Simulation summary

With r²SCAN, we obtain for the (11-20) surface of rhombohedral TiSnO3 in R3m a surface energy of 0.60 J/m^2.
Calculations on hexagonal NaLiB2C2 in P-6m2 with r²SCAN yield a theoretical min. direct gap of 0.97 eV.
With r2SCAN with independent particles and HSE06's gap, where absorption reaches 1 per μm, we obtain for monoclinic Hg5S4O14 in C2 (gap: HSE06, wavelength: 589, thickness: 500) (remark: by direct transitions alone, 0.09 eV above the indirect gap) an absorption onset (α = 1 μm⁻¹) of 3.49 eV.
Calculations on tetragonal Hf4NbTe2 in I4/mmm with r2SCAN+rVV10, harmonic yield a lowest zone-centre optical mode frequency calculated with r2SCAN (negative if imaginary) of 43 cm⁻¹, a maximum Γ-point phonon frequency ω_max (r²SCAN, no non-analytic term correction) of 192 cm⁻¹, a min. cell-doubling phonon freq. (r2SCAN, imaginary as negative) of -59 cm⁻¹, a largest imaginary phonon frequency (r2SCAN, given as negative, 0 if none) of -59 cm⁻¹ and a highest phonon frequency calculated with r2SCAN of 207 cm⁻¹.